TaWN2 (0 1 0) (Cmc2_1, No. 36), 8.7 Å film
functional: r²SCAN+D3(BJ)
electron work function: 4.58 eV

Mo4S7Te (P3m1), neutral S vacancy (site 1 of 7), 36-atom cell, from the pure elements
functional: r²SCAN+rVV10
energy of formation: 3.44 eV

Zr4Ni7Ge6 (Im-3m, No. 229), substitutional Sb impurity at the Ge site (Sb_Ge), 1 in 12
functional: HSE06
remark: doubtful: it includes the strain energy of another functional's geometry
substitutional energy: 0.33 eV

Ni2CuSn4 (0001) (R-3m, No. 166), 8.6 Å film
functional: PBEsol
electron work function: 4.15 eV

In2Al3P5 (Cm), neutral P vacancy (site 3 of 5), 30-atom cell
functional: HSE06
remark: doubtful: a hybrid seldom loses a moment, so this one has probably kept a false state from its start
theoretical largest eigenvalue gap in the neighborhood of the Fermi level: 1.261 eV
theoretical occupied-unoccupied gap: 0.000 eV
total magnetization of the cell: 0.000 μ_B
highest spin moment of any atom: 0.000 μ_B

Ni4Cu3Al (Pmm2, No. 25), neutral Cu vacancy (V_Cu) (site 3 of 3), 32-atom cell, from the pure elements
functional: MACE-MPA-0 (machine-learned potential)
energy of formation: 1.33 eV

2H-CuAlO2 (10-10), 4.9 Å film
functional: N12-SX
theoretical lowest direct band-gap energy E_dir: 4.080 eV

SrTa4O11 (P6_322, No. 182), substitutional Se impurity at the O site (Se_O) (site 2 of 3), 1 in 22
functional: HSE06
theoretical largest eigenvalue gap in the neighborhood of the Fermi level: 3.346 eV
theoretical occupied-unoccupied gap: 3.346 eV

HfGeN2O (0 1 0) (Cc, No. 9), 12.3 Å film
functional: PBEsol
specific surface energy: 1.46 J/m²

InSb, (110) film, about 8 Å thick, with N for the outermost Sb
functional: r²SCAN
electronic density of states near the Fermi level (within about 0.2 eV): 0.903 states/eV per atom

CoCu (10-11) (R-3m, No. 166), 6.4 Å film
functional: EAM (force field)
specific surface energy: 1.88 J/m²

Cd4ZnSeTe4 (1 0 0) (I-4m2, No. 119), 9.0 Å film
functional: PBEsol
CBM depth below vacuum: 3.94 eV

Mg2C3 (0 0 1) (Pnnm, No. 58), 3.7 Å film
functional: MS-PBEl
theoretical VBM–CBM gap: 1.80 eV

Au2Cu3Al2 (C2/m, No. 12)
functional: PBEsol
electronic density of states near the Fermi level (within about 0.2 eV): 0.272 states/eV per atom

DyNiIn2 (Cmcm, No. 63)
functional: LDA (VWN)
magnetic moment: 1.20 μ_B/atom

V12Mo2SiGe (Fm-3, No. 202)
functional: OFR2
electronic density of states near the Fermi level (within about 0.4 eV): 0.932 states/eV per atom
enthalpy of mixing ΔH_mix from the Pm-3 end members V6MoSi and V6MoGe: -0.533 meV/atom